Computed values

With DFT-PBEsol, we obtain for Ge1 Mn7 (space group Fm-3m, no. 225) (remark: doubtful) a bulk modulus B0 of 200 GPa.
Calculations on vacancy-ordered double perovskite Cs2TeCl6 (space group Fm-3m) with DFT-HSE06 yield a bulk modulus B0 of 9 GPa.
Calculations on orthorhombic perovskite CdTiO3 (space group Pnma, no. 62) with DFT-PBEsol yield a bulk modulus B0 of 206 GPa. Experiment gives it a bulk modulus of 212 GPa (perovskite, isotropic aggregate).
Calculations on Eu3 Se2 Sn2 Te3 (space group C2/m, no. 12) with DFT-PBEsol yield a bulk modulus B0 of 44 GPa.
Calculations on Ir1 V11 (space group Immm, no. 71) with DFT-PBEsol yield a bulk modulus B0 of 217 GPa.
Calculations on Ca2TaIr4Si3 (space group P-4m2) with DFT-PBEsol yield a bulk modulus B0 of 163 GPa.
Calculations on Ba1 Hf1 Se3 (space group I4/mcm, no. 140) with PET-MAD-S 1.6 (machine-learned potential) yield a bulk modulus B0 of 64 GPa.
Calculations on In1 Pd4 Sb1 Sn2 (space group Pmm2, no. 25) (using the Ni4InSn2Sb cell parameters) with DFT-PBEsol yield a bulk modulus B0 of 245 GPa.
Calculations on Ag7 Mo1 (space group I4/mmm, no. 139) with MACE-MPA-0 (machine-learned potential) (remark: not the ground state) yield a bulk modulus B0 of 89 GPa.
Calculations on Al1 Ga1 Sc6 (space group P-6m2, no. 187) with MACE-MPA-0 (machine-learned potential) yield a bulk modulus B0 of 59 GPa.
Calculations on Si1 Ta6 W1 (space group Pm-3, no. 200) with DFT-r2SCAN yield a bulk modulus B0 of 213 GPa.
With SevenNet-0 (machine-learned potential), we obtain for CaYB2S6 (space group R-3) a bulk modulus B0 of 44 GPa.